Relaxed structures from a DFT study of these cases:
- Sc in place of one Ta atom 0.6 Å below the N-terminated ε-TaN(10-11) surface
- Sc in place of one Ta atom 0.9 Å below the N-terminated ε-TaN(10-11) surface
- Sc in place of one Ta atom 3.3 Å below the N-terminated ε-TaN(10-11) surface
- Sc in place of one Ta atom 3.7 Å below the N-terminated ε-TaN(10-11) surface

They can include metastable forms, forms that only their symmetry keeps from distorting, and reference structures, such as a clean host or a free molecule. Many lattices were held, and may come from another functional. Learned potentials proposed many of the starting structures, and made any amorphous part.

A slab (45 N, 1 Sc and 44 Ta atoms), relaxed in rev-vdW-DF2 with the first 33 atoms held:
90
Lattice="9.488 0 0 -3.4012 8.8574 0 0 0 25.2" pbc="T T F"
N 0.359 2.33 5.5
N 5.551 5.282 5.5
N 1.255 8.235 5.5
Ta 6.535 0.306 6.053
Ta 2.239 3.258 6.053
Ta -2.057 6.211 6.053
Ta 0.359 0.523 6.462
N 7.238 2.316 6.462
Ta 5.551 3.475 6.462
N 2.942 5.268 6.462
Ta 1.254 6.428 6.462
N -1.355 8.221 6.462
Ta 3.671 0.74 6.87
Ta -0.625 3.692 6.87
Ta 4.566 6.645 6.87
N 3.864 2.828 7.423
N -0.433 5.78 7.423
N 4.759 8.732 7.423
N 5.551 0.68 7.949
N 1.254 3.633 7.949
N 6.446 6.585 7.949
Ta 7.431 1.608 8.502
Ta 3.134 4.561 8.502
Ta -1.162 7.513 8.502
N 2.942 0.666 8.91
Ta 1.254 1.825 8.91
N -1.355 3.619 8.91
Ta 6.446 4.778 8.91
N 3.837 6.571 8.91
Ta 2.15 7.73 8.91
Ta 4.566 2.043 9.318
Ta 0.27 4.995 9.318
Ta 5.462 7.948 9.318
N -0.43 1.18 9.875
N 4.764 4.13 9.88
N 0.466 7.083 9.875
N 6.445 1.982 10.406
N 2.151 4.932 10.402
N -2.147 7.882 10.405
Ta -0.266 8.819 10.949
Ta 8.327 2.917 10.953
Ta 4.034 5.867 10.952
Ta 6.45 0.175 11.355
N 3.838 1.971 11.367
Ta 2.153 3.128 11.356
N -0.461 4.927 11.369
Ta -2.149 6.078 11.364
N 4.734 7.878 11.364
Ta 0.273 0.397 11.77
Ta 5.465 3.35 11.788
Ta 1.169 6.301 11.771
N 0.467 2.49 12.319
N 5.659 5.436 12.332
N 1.363 8.392 12.314
N 2.155 0.323 12.845
N 3.048 6.241 12.842
N 7.348 3.288 12.855
Ta 4.033 1.262 13.417
Ta -0.269 4.218 13.429
Ta 4.937 7.173 13.421
N 9.043 0.315 13.804
Ta 7.359 1.475 13.802
N 4.737 3.273 13.824
Ta 3.049 4.43 13.795
N 0.435 6.221 13.795
Ta -1.254 7.377 13.823
Ta 1.172 1.692 14.213
Ta 2.061 7.604 14.22
Ta 6.366 4.666 14.261
N 1.365 3.783 14.749
N 5.658 0.835 14.756
N 6.532 6.737 14.786
N 3.043 1.586 15.292
N -1.231 4.55 15.345
N 3.946 7.516 15.295
Ta 4.933 2.632 15.901
Ta 0.721 5.585 15.854
Ta 5.898 8.548 15.89
Ta 8.184 2.679 16.199
N 5.532 4.614 16.246
Ta 3.855 5.658 16.208
Ta -0.42 8.586 16.222
N 0.448 1.683 16.255
N 1.36 7.561 16.292
Ta 6.381 0.126 16.552
Ta 2.082 3.069 16.551
Sc -2.261 5.974 16.708
N 6.53 2.034 17.107
N 2.227 4.961 17.127
N -2.051 7.992 17.124

A slab (45 N, 1 Sc and 44 Ta atoms), relaxed in rev-vdW-DF2 with the first 33 atoms held:
90
Lattice="9.488 0 0 -3.4012 8.8574 0 0 0 25.2" pbc="T T F"
N 0.359 2.33 5.5
N 5.551 5.282 5.5
N 1.255 8.235 5.5
Ta 6.535 0.306 6.053
Ta 2.239 3.258 6.053
Ta -2.057 6.211 6.053
Ta 0.359 0.523 6.462
N 7.238 2.316 6.462
Ta 5.551 3.475 6.462
N 2.942 5.268 6.462
Ta 1.254 6.428 6.462
N -1.355 8.221 6.462
Ta 3.671 0.74 6.87
Ta -0.625 3.692 6.87
Ta 4.566 6.645 6.87
N 3.864 2.828 7.423
N -0.433 5.78 7.423
N 4.759 8.732 7.423
N 5.551 0.68 7.949
N 1.254 3.633 7.949
N 6.446 6.585 7.949
Ta 7.431 1.608 8.502
Ta 3.134 4.561 8.502
Ta -1.162 7.513 8.502
N 2.942 0.666 8.91
Ta 1.254 1.825 8.91
N -1.355 3.619 8.91
Ta 6.446 4.778 8.91
N 3.837 6.571 8.91
Ta 2.15 7.73 8.91
Ta 4.566 2.043 9.318
Ta 0.27 4.995 9.318
Ta 5.462 7.948 9.318
N -0.429 1.179 9.877
N 4.764 4.131 9.877
N 0.467 7.084 9.878
N 6.445 1.979 10.405
N 2.15 4.932 10.404
N -2.146 7.887 10.404
Ta 8.329 2.915 10.951
Ta 4.034 5.868 10.951
Ta -0.263 8.823 10.952
Ta 6.445 0.173 11.356
N 3.837 1.972 11.371
Ta 2.153 3.127 11.358
N -0.456 4.924 11.369
Ta -2.138 6.086 11.369
N 4.733 7.879 11.365
Ta 0.274 0.399 11.775
Ta 5.465 3.349 11.776
Ta 1.17 6.301 11.777
N 0.47 2.486 12.323
N 5.66 5.438 12.321
N 1.362 8.39 12.317
N 7.349 3.284 12.847
N 3.052 6.241 12.846
N 2.157 0.326 12.855
Ta 4.029 1.262 13.432
Ta -0.261 4.216 13.42
Ta 4.935 7.172 13.416
N 9.036 0.315 13.803
Ta 7.355 1.473 13.806
N 4.738 3.273 13.811
Ta 3.053 4.434 13.806
N 0.437 6.222 13.813
Ta -1.253 7.37 13.789
Ta 1.171 1.692 14.234
Ta 6.357 4.646 14.227
Ta 2.06 7.598 14.235
N 5.654 0.833 14.754
N 1.353 3.794 14.754
N 6.548 6.736 14.76
N 3.058 1.634 15.315
N -1.249 4.53 15.303
N 3.961 7.507 15.288
Ta 4.948 2.667 15.886
Ta 0.641 5.626 15.893
Ta 5.86 8.552 15.913
Ta 8.156 2.676 16.218
Ta 3.828 5.654 16.22
N 0.442 1.688 16.299
N 5.597 4.658 16.275
N 1.422 7.564 16.333
Sc -0.432 8.613 16.403
Ta 6.38 0.112 16.535
Ta 2.08 3.085 16.534
Ta -2.242 6.042 16.567
N 6.492 2.019 17.123
N 2.187 4.973 17.129
N -2.24 7.861 17.221

A slab (45 N, 1 Sc and 44 Ta atoms), relaxed in rev-vdW-DF2 with the first 33 atoms held:
90
Lattice="9.488 0 0 -3.4012 8.8574 0 0 0 25.2" pbc="T T F"
N 0.359 2.33 5.5
N 5.551 5.282 5.5
N 1.255 8.235 5.5
Ta 6.535 0.306 6.053
Ta 2.239 3.258 6.053
Ta -2.057 6.211 6.053
Ta 0.359 0.523 6.462
N 7.238 2.316 6.462
Ta 5.551 3.475 6.462
N 2.942 5.268 6.462
Ta 1.254 6.428 6.462
N -1.355 8.221 6.462
Ta 3.671 0.74 6.87
Ta -0.625 3.692 6.87
Ta 4.566 6.645 6.87
N 3.864 2.828 7.423
N -0.433 5.78 7.423
N 4.759 8.732 7.423
N 5.551 0.68 7.949
N 1.254 3.633 7.949
N 6.446 6.585 7.949
Ta 7.431 1.608 8.502
Ta 3.134 4.561 8.502
Ta -1.162 7.513 8.502
N 2.942 0.666 8.91
Ta 1.254 1.825 8.91
N -1.355 3.619 8.91
Ta 6.446 4.778 8.91
N 3.837 6.571 8.91
Ta 2.15 7.73 8.91
Ta 4.566 2.043 9.318
Ta 0.27 4.995 9.318
Ta 5.462 7.948 9.318
N -0.429 1.179 9.875
N 4.763 4.131 9.876
N 0.468 7.082 9.872
N 6.445 1.976 10.406
N 2.15 4.927 10.404
N -2.148 7.883 10.403
Ta 8.327 2.917 10.952
Ta 4.033 5.867 10.953
Ta -0.269 8.824 10.955
Ta -2.156 6.066 11.331
Ta 6.444 0.17 11.363
N 3.844 1.977 11.361
Ta 2.152 3.124 11.361
N -0.461 4.926 11.366
N 4.73 7.877 11.364
Ta 0.278 0.401 11.775
Ta 5.464 3.348 11.778
Ta 1.17 6.296 11.783
N 0.46 2.495 12.321
N 5.66 5.437 12.32
N 1.353 8.388 12.327
N 2.154 0.381 12.826
N 7.344 3.281 12.848
N 3.061 6.241 12.846
Ta 4.027 1.266 13.416
Ta -0.259 4.226 13.42
Ta 4.938 7.168 13.425
N 9.047 0.311 13.818
Ta 7.362 1.474 13.805
N 4.733 3.267 13.817
Ta 3.056 4.433 13.808
N 0.483 6.195 13.815
Sc -1.233 7.391 13.809
Ta 1.172 1.695 14.219
Ta 6.352 4.646 14.231
Ta 2.06 7.599 14.227
N 5.666 0.842 14.759
N 1.367 3.782 14.764
N 6.509 6.717 14.799
N 3.043 1.589 15.315
N -1.255 4.571 15.299
N 3.931 7.511 15.301
Ta 4.954 2.639 15.896
Ta 0.675 5.602 15.881
Ta 5.856 8.556 15.901
Ta 8.186 2.72 16.225
Ta 3.887 5.659 16.229
N 0.436 1.687 16.291
N 5.615 4.611 16.297
N 1.341 7.594 16.297
Ta -0.391 8.632 16.304
Ta 6.381 0.139 16.553
Ta 2.084 3.078 16.559
Ta -2.243 6.04 16.552
N 6.538 2.036 17.118
N 2.237 4.983 17.114
N -2.066 7.936 17.131

A slab (45 N, 1 Sc and 44 Ta atoms), relaxed in rev-vdW-DF2 with the first 33 atoms held:
90
Lattice="9.488 0 0 -3.4012 8.8574 0 0 0 25.2" pbc="T T F"
N 0.359 2.33 5.5
N 5.551 5.282 5.5
N 1.255 8.235 5.5
Ta 6.535 0.306 6.053
Ta 2.239 3.258 6.053
Ta -2.057 6.211 6.053
Ta 0.359 0.523 6.462
N 7.238 2.316 6.462
Ta 5.551 3.475 6.462
N 2.942 5.268 6.462
Ta 1.254 6.428 6.462
N -1.355 8.221 6.462
Ta 3.671 0.74 6.87
Ta -0.625 3.692 6.87
Ta 4.566 6.645 6.87
N 3.864 2.828 7.423
N -0.433 5.78 7.423
N 4.759 8.732 7.423
N 5.551 0.68 7.949
N 1.254 3.633 7.949
N 6.446 6.585 7.949
Ta 7.431 1.608 8.502
Ta 3.134 4.561 8.502
Ta -1.162 7.513 8.502
N 2.942 0.666 8.91
Ta 1.254 1.825 8.91
N -1.355 3.619 8.91
Ta 6.446 4.778 8.91
N 3.837 6.571 8.91
Ta 2.15 7.73 8.91
Ta 4.566 2.043 9.318
Ta 0.27 4.995 9.318
Ta 5.462 7.948 9.318
N -0.43 1.179 9.875
N 4.764 4.133 9.873
N 0.467 7.081 9.875
N 6.447 1.979 10.405
N 2.151 4.925 10.401
N -2.15 7.884 10.402
Ta 8.328 2.914 10.952
Ta 4.033 5.863 10.952
Ta -0.261 8.824 10.967
N 3.845 1.973 11.329
Ta 6.439 0.173 11.365
Ta 2.159 3.119 11.361
N -0.459 4.922 11.366
Ta -2.143 6.08 11.355
N 4.726 7.875 11.364
Ta 0.266 0.393 11.78
Ta 5.457 3.343 11.783
Ta 1.175 6.295 11.775
N 0.468 2.486 12.325
N 5.662 5.445 12.319
N 1.362 8.355 12.311
N 2.119 0.33 12.83
N 7.347 3.287 12.846
N 3.056 6.232 12.851
Sc 4.034 1.267 13.423
Ta -0.26 4.217 13.418
Ta 4.927 7.175 13.417
N 9.029 0.318 13.821
Ta 7.352 1.479 13.812
N 4.767 3.293 13.828
Ta 3.071 4.424 13.811
N 0.443 6.219 13.814
Ta -1.238 7.392 13.804
Ta 1.171 1.687 14.232
Ta 6.361 4.658 14.222
Ta 2.064 7.605 14.222
N 5.678 0.824 14.79
N 1.365 3.786 14.762
N 6.556 6.751 14.755
N -1.249 4.553 15.304
N 3.943 7.497 15.309
N 3.029 1.622 15.375
Ta 4.961 2.648 15.881
Ta 0.655 5.604 15.893
Ta 5.849 8.554 15.895
Ta 8.169 2.706 16.234
Ta 3.883 5.649 16.232
Ta -0.417 8.606 16.219
N 0.418 1.689 16.296
N 5.638 4.64 16.286
N 1.336 7.59 16.282
Ta 6.382 0.13 16.563
Ta 2.057 3.091 16.563
Ta -2.213 6.048 16.551
N 6.518 2.03 17.13
N 2.223 4.998 17.121
N -2.069 7.938 17.126
